| Crystal | Space group | Method | Remark | Result |
|---|---|---|---|---|
| GdNi2O4 | C2/c | r2SCAN+U | - | O 2p orbital occupancy per atom 5.0; VBM-referenced center of mass of the occupied O 2p partial DOS -2.95 eV |
| TaNbW2S8 | Pmm2 | r2SCAN+rVV10 | - | EFG V<sub>zz</sub> (Ta) -14.8 ×10²¹ V/m²; η<sub>Q</sub>(Ta) 0.15; size of the Ta NMR quadrupolar coupling C<sub>Q</sub> 1134 MHz; highest Ta NQR frequency 243 MHz; EFG V<sub>zz</sub> (Nb) -5.77 ×10²¹ V/m²; η<sub>Q</sub>(Nb) 0.01 |
| Ba2YCu3O7 | Pmmm | DFT-r2SCAN | - | stiffness coefficient c<sub>11</sub> 239 GPa; stiffness coefficient c<sub>12</sub> 127 GPa; stiffness coefficient c<sub>13</sub> 67.8 GPa; stiffness coefficient c<sub>22</sub> 268 GPa; stiffness coefficient c<sub>23</sub> 65.2 GPa; stiffness coefficient c<sub>33</sub> 163 GPa |
| Sc<sub>3</sub>Zn<sub>2</sub>Ga | P-3m1 | DFT-r2SCAN | - | atomic volume 19 Å³/atom |
| Y<sub>2</sub>Zr<sub>3</sub>Ni<sub>2</sub> | C2/m | DFT-r2SCAN | - | stiffness coefficient c<sub>46</sub> -4.8 GPa |
| SrCaAuGa | Amm2 | DFT-r2SCAN | - | bandwidth of hyperbolic dispersion 0.00 eV; mean imaginary part of the interband dielectric function from 800 to 2500 nm 26 |
| Rb<sub>2</sub>NaGaSb<sub>2</sub> | Ibam | r2SCAN+rVV10 | - | formation energy per atom -0.6 eV per atom |
| TiTaGaC | P-6m2 | DFT-r2SCAN | metallic, and in good metals electrons carry most of the heat | Pugh's ratio B/G 1.48; P-wave velocity V<sub>P</sub> 6.11 km s⁻¹; v<sub>t</sub> 3.64 km s⁻¹; v<sub>m</sub> 4.03 km s⁻¹; characteristic Debye temperature Θ 500 K; minimal lattice thermal conductivity (k<sub>min</sub>) 1.3 W m⁻¹ K⁻¹ |
| ordered Ba<sub>0.25</sub>Sr<sub>0.75</sub>Cu | P3m1 | r2SCAN+rVV10 | - | L* 83; a* coordinate in CIELAB color space 2; CIELAB b* (+ yellow, − blue) 17; metric chroma C*<sub>ab</sub> 17 |
| Cs3Rb2IrO6 | C2/m | DFT-r2SCAN | - | volume magnetization μ<sub>0M</sub> 0.095 T; degree of spin polarisation at the Fermi energy 100 % |
| Cs3K3MnCl8 | R-3m | r2SCAN+U+rVV10 shifted to the HSE06 gap | - | ordinary index n<sub>o</sub> at 589 nm (E ⊥ c) 1.58; refractive index at 589 nm for light polarized along c 1.59 |
| TaNi<sub>4</sub>Ir | F-43m | DFT-r2SCAN | - | wavelength of the dip in R(λ) 420 nm; dip reflectance 56 % |